When manganese at the Σ5 [001](310) symmetrical tilt grain boundary in fcc copper (occupying Cu lattice sites, 2.47 solutes per nm²) is calculated with r2SCAN + Landauer transport (remark: this method missed its lab check on pure metals' clean boundaries; the functionals differ widely on the added resistance; what a magnetic solute adds depends strongly on the functional; may not be converged), the specific resistance, ↑ spin channel only is 0.294 fΩ m² and the spin-down specific resistance is 0.431 fΩ m².
When Mn at the Σ3 (111)[1-10] symmetric tilt grain boundary (coherent twin) in fcc Rh (substituting for Rh, 3.2 solute atoms per nm²) is calculated with r2SCAN + Landauer transport (remark: this method missed its lab check on pure metals' clean boundaries; what a magnetic solute adds depends strongly on the functional; may not be converged), the specific resistance, ↑ spin channel only is 0.378 fΩ m² and the spin-down specific resistance is 0.552 fΩ m².
We ran r2SCAN + Landauer transport on Mn substituting for Ru at the Σ3 (111)[1-10] symmetric tilt grain boundary in CsCl-type RuAl (3.24 at/nm² of solute) (remark: this method missed its lab check on pure metals' clean boundaries; the functionals differ widely on the added resistance; what a magnetic solute adds depends strongly on the functional; may not be converged) and found that its specific resistance, ↑ spin channel only is 2.35 fΩ m² and its spin-down specific resistance is 4.83 fΩ m².
We ran LDA + Landauer transport on Co substituting for Al at the Σ3 (112)[1-10] symmetric tilt grain boundary in CsCl-type NiAl (2.49 solute atoms per nm²) (remark: the same calculation in r2SCAN missed its lab check on pure metals' clean boundaries; the functionals differ widely on the added resistance; what a magnetic solute adds depends strongly on the functional; may not be converged) and found that its specific resistance, ↑ spin channel only is 0.739 fΩ m² and its spin-down specific resistance is 1.10 fΩ m².
When Mn at the (10-13)[1-210] symmetric tilt grain boundary in hcp Ru (substituting for Ru, 4.5 solute atoms per nm²) is calculated with PBEsol + Landauer transport (remark: the same calculation in r2SCAN missed its lab check on pure metals' clean boundaries; the functionals differ widely on the added resistance; what a magnetic solute adds depends strongly on the functional; may not be converged), the specific resistance, ↑ spin channel only is 0.727 fΩ m² and the spin-down specific resistance is 0.852 fΩ m².